First-principles data

r²SCAN+rVV10 run on short-circuited metal-insulator-metal stack (metal: Mo(110), insulator: wurtzite AlN(0001)), 8 cation planes thick, bcc Mo strained to fit the film, abrupt single-domain model, polarized from bottom to top, with one N moved from the film's outermost layer into the electrode at the top interface, one per 42 Å², neutral cell, planes counted from the interface that the polarization points away from (remark: not checked against measurements) finished: g(EF) for cation layer 1 = 0.0087 per eV per cation, g(EF) for cation layer 2 = 0.00072 per eV per cation, g(EF) for cation layer 3 = 8.1e-05 per eV per cation, g(EF) for cation layer 4 = 2.4e-05 per eV per cation, g(EF) for cation layer 5 = 8.8e-05 per eV per cation, g(EF) for cation layer 6 = 0.00089 per eV per cation
r²SCAN+rVV10 run on a shorted capacitor of tetragonal (P4mm) PbTiO3 (001) between SrO-ended SrRuO3(001) electrodes, 17 cation planes thick, ending in TiO2, cubic perovskite SrRuO3 strained to fit the film, abrupt single-domain model, with Zr in place of all the outermost cations at its top interface, polarized away from the top interface, planes counted from the interface that the polarization points away from (remark: not checked against measurements) finished: g(EF) for cation layer 1 = 0.0061 per eV per cation, g(EF) for cation layer 2 = 0.00084 per eV per cation, g(EF) for cation layer 3 = 0.00017 per eV per cation, g(EF) for cation layer 4 = 3.3e-05 per eV per cation, g(EF) for cation layer 5 = 7.4e-06 per eV per cation, g(EF) for cation layer 6 = 1.6e-06 per eV per cation
r²SCAN+rVV10 run on short-circuited ZrB2(0001)/Al0.75Sc0.25N(0001)/ZrB2(0001) capacitor with a wurtzite film and Zr-terminated electrodes, 8 cation planes thick, ordered alloy with zigzag chains of the rarer cation, AlB2-type ZrB2 strained to fit the film, abrupt single-domain model, planes counted from the interface that the polarization points away from (remark: not checked against measurements) finished: g(EF) for cation layer 1 = 0.056 per eV per cation, g(EF) for cation layer 2 = 0.0070 per eV per cation, g(EF) for cation layer 3 = 0.0015 per eV per cation, g(EF) for cation layer 4 = 0.00019 per eV per cation, g(EF) for cation layer 5 = 0.00011 per eV per cation, g(EF) for cation layer 6 = 0.00081 per eV per cation
r²SCAN+rVV10 run on short-circuited ZrN(111)/GaN(0001)/ZrN(111) capacitor with a wurtzite film and N-terminated electrodes, 8 cation planes thick, rock-salt ZrN strained to fit the film, abrupt single-domain model, planes counted from the interface that the polarization points away from (remark: not checked against measurements) finished: g(EF) for cation layer 1 = 0.018 per eV per cation, g(EF) for cation layer 2 = 0.0040 per eV per cation, g(EF) for cation layer 3 = 0.0011 per eV per cation, g(EF) for cation layer 4 = 0.00031 per eV per cation, g(EF) for cation layer 5 = 0.00013 per eV per cation, g(EF) for cation layer 6 = 0.00024 per eV per cation
r²SCAN+rVV10 run on a shorted capacitor of wurtzite Al0.75Sc0.25N (0001) between Ta-ended TaN(111) electrodes, 8 cation planes thick, ordered alloy with zigzag chains of the rarer cation, rock-salt TaN strained to fit the film, abrupt single-domain model, planes counted from the interface that the polarization points away from (remark: not checked against measurements; an electrode reconstructed) finished: g(EF) for cation layer 1 = 0.020 per eV per cation, g(EF) for cation layer 2 = 0.0014 per eV per cation, g(EF) for cation layer 3 = 0.00020 per eV per cation, g(EF) for cation layer 4 = 2.3e-05 per eV per cation, g(EF) for cation layer 5 = 3.2e-05 per eV per cation, g(EF) for cation layer 6 = 0.00027 per eV per cation
r²SCAN+rVV10 run on shorted ferroelectric capacitor with P4mm PbTiO3(001) meeting the terminal Rh plane of RhAl(001) at both interfaces, 16 cation planes thick, ending in TiO2 below and PbO above, CsCl-type RhAl strained to fit the film, abrupt single-domain model, polarized toward the top interface, planes counted from the interface that the polarization points away from (remark: not checked against measurements; the electrode is strained by up to 7.8%) finished: g(EF) for cation layer 1 = 0.039 per eV per cation, g(EF) for cation layer 2 = 0.0038 per eV per cation, g(EF) for cation layer 3 = 0.00094 per eV per cation, g(EF) for cation layer 4 = 0.00014 per eV per cation, g(EF) for cation layer 5 = 3e-05 per eV per cation, g(EF) for cation layer 6 = 9e-06 per eV per cation
r²SCAN+rVV10 run on a shorted capacitor of wurtzite Al0.67Sc0.33N (0001) between Pt(111) electrodes, 8 cation planes thick, ordered alloy with zigzag chains of the rarer cation, fcc Pt strained to fit the film, single domain, with 1 N added for each outermost cation at its top interface, polarized away from the top interface, planes counted from the interface that the polarization points away from (remark: not checked against measurements; an interface reacted) finished: g(EF) for cation layer 1 = 0.018 per eV per cation, g(EF) for cation layer 2 = 0.0011 per eV per cation, g(EF) for cation layer 3 = 0.00019 per eV per cation, g(EF) for cation layer 4 = 5.6e-05 per eV per cation, g(EF) for cation layer 5 = 0.00041 per eV per cation, g(EF) for cation layer 6 = 0.00090 per eV per cation
r²SCAN+rVV10 run on Pt(111)/Pca2_1-Hf0.5Zr0.5O2(111)/Pt(111) junction in short circuit, 6 cation planes thick, ordered alloy, fcc Pt strained to fit the film, abrupt single-domain model, polarization counted from cubic fluorite, polarized from bottom to top, with one O vacancy in the outermost layer at the bottom interface, one per 45 Å², neutral cell, planes counted from the interface that the polarization points away from (remark: not checked against measurements; an electrode reconstructed) finished: g(EF) for cation layer 1 = 0.037 per eV per cation, g(EF) for cation layer 2 = 0.0023 per eV per cation, g(EF) for cation layer 3 = 0.00013 per eV per cation, g(EF) for cation layer 4 = 0.00015 per eV per cation, g(EF) for cation layer 5 = 0.0024 per eV per cation, g(EF) for cation layer 6 = 0.042 per eV per cation
r²SCAN+rVV10 run on Hf0.5Zr0.5O2(100) thin-film capacitor (tetragonal P42/nmc phase, W(110) electrodes, short-circuited), 8 cation planes thick, ordered alloy, clamped to the polar phase's lattice, pseudocubic indices, fourfold axis in the plane along the polar phase's long axis, bcc W strained to fit the film, abrupt single-domain model, planes counted from an interface, mean of both sides (remark: not checked against measurements) finished: g(EF) for cation layer 1 = 0.18 per eV per cation, g(EF) for cation layer 2 = 0.013 per eV per cation, g(EF) for cation layer 3 = 0.000825 per eV per cation, g(EF) for cation layer 4 = 7.3e-05 per eV per cation
r²SCAN+rVV10 run on shorted ferroelectric capacitor with P4mm BaTiO3(001) meeting the terminal Ni plane of NiAl(001) at both interfaces, 16 cation planes thick, ending in TiO2 below and BaO above, CsCl-type NiAl strained to fit the film, abrupt single-domain model, polarized toward the top interface, planes counted from the interface that the polarization points away from (remark: not checked against measurements) finished: g(EF) for cation layer 1 = 0.23 per eV per cation, g(EF) for cation layer 2 = 0.0053 per eV per cation, g(EF) for cation layer 3 = 0.015 per eV per cation, g(EF) for cation layer 4 = 0.00022 per eV per cation, g(EF) for cation layer 5 = 0.00088 per eV per cation, g(EF) for cation layer 6 = 9.7e-06 per eV per cation
r²SCAN+rVV10 run on a shorted capacitor of tetragonal (P4mm) BaTiO3 (001) between SrO-ended SrRuO3(001) electrodes, 17 cation planes thick, ending in TiO2, at -3% biaxial strain, cubic perovskite SrRuO3 strained to fit the film, abrupt single-domain model, planes counted from the interface that the polarization points away from (remark: not checked against measurements) finished: g(EF) for cation layer 1 = 0.0052 per eV per cation, g(EF) for cation layer 2 = 0.00050 per eV per cation, g(EF) for cation layer 3 = 3.1e-05 per eV per cation, g(EF) for cation layer 4 = 2.5e-06 per eV per cation, g(EF) for cation layer 5 = 7.6e-07 per eV per cation, g(EF) for cation layer 6 = 3.4e-08 per eV per cation
r²SCAN+rVV10 run on short-circuited Au(111)/Pca2_1-HfO2(001)/Au(111) heterostructure, 8 cation planes thick, fcc Au strained to fit the film, abrupt single-domain model, polarization counted from cubic fluorite, planes counted from the interface that the polarization points away from (remark: not checked against measurements; an electrode reconstructed) finished: g(EF) for cation layer 1 = 0.011 per eV per cation, g(EF) for cation layer 2 = 0.0011 per eV per cation, g(EF) for cation layer 3 = 7.4e-05 per eV per cation, g(EF) for cation layer 4 = 1.3e-05 per eV per cation, g(EF) for cation layer 5 = 4.7e-05 per eV per cation, g(EF) for cation layer 6 = 0.00038 per eV per cation
r²SCAN+rVV10 run on short-circuited W(110)/Pca2_1-HfO2(001)/W(110) heterostructure, 6 cation planes thick, bcc W strained to fit the film, abrupt single-domain model, polarization counted from cubic fluorite, planes counted from the interface that the polarization points away from (remark: not checked against measurements) finished: g(EF) for cation layer 1 = 0.10 per eV per cation, g(EF) for cation layer 2 = 0.0054 per eV per cation, g(EF) for cation layer 3 = 0.00032 per eV per cation, g(EF) for cation layer 4 = 0.00070 per eV per cation, g(EF) for cation layer 5 = 0.0091 per eV per cation, g(EF) for cation layer 6 = 0.26 per eV per cation
r²SCAN+rVV10 run on wurtzite-phase GaN (0001) layer between two grounded Co (0001) contacts, 8 cation planes thick, hcp Co strained to fit the film, abrupt single-domain model, planes counted from the interface that the polarization points away from (remark: not checked against measurements; an electrode reconstructed) finished: g(EF) for cation layer 1 = 0.024 per eV per cation, g(EF) for cation layer 2 = 0.0024 per eV per cation, g(EF) for cation layer 3 = 0.00034 per eV per cation, g(EF) for cation layer 4 = 7.5e-05 per eV per cation, g(EF) for cation layer 5 = 0.00029 per eV per cation, g(EF) for cation layer 6 = 0.0019 per eV per cation
r²SCAN+rVV10 run on short-circuited TaC(111)/Al0.67Sc0.33N(0001)/TaC(111) capacitor with a wurtzite film and Ta-terminated electrodes, 8 cation planes thick, ordered alloy with zigzag chains of the rarer cation, rock-salt TaC strained to fit the film, abrupt single-domain model, planes counted from the interface that the polarization points away from (remark: not checked against measurements) finished: g(EF) for cation layer 1 = 0.085 per eV per cation, g(EF) for cation layer 2 = 0.010 per eV per cation, g(EF) for cation layer 3 = 0.0017 per eV per cation, g(EF) for cation layer 4 = 0.00053 per eV per cation, g(EF) for cation layer 5 = 0.0011 per eV per cation, g(EF) for cation layer 6 = 0.0040 per eV per cation
r²SCAN+rVV10 run on Pca2_1 Hf0.5Zr0.5O2(001) ferroelectric capacitor with RhAl(110) top and bottom electrodes in short circuit, 8 cation planes thick, ordered alloy, CsCl-type RhAl strained to fit the film, abrupt single-domain model, polarization counted from cubic fluorite, polarized from bottom to top, with one O vacancy in the outermost layer at the top interface, one per 79 Å², neutral cell, planes counted from the interface that the polarization points away from (remark: not checked against measurements) finished: g(EF) for cation layer 1 = 0.043 per eV per cation, g(EF) for cation layer 2 = 0.0020 per eV per cation, g(EF) for cation layer 3 = 0.00017 per eV per cation, g(EF) for cation layer 4 = 1.6e-05 per eV per cation, g(EF) for cation layer 5 = 3e-05 per eV per cation, g(EF) for cation layer 6 = 0.00032 per eV per cation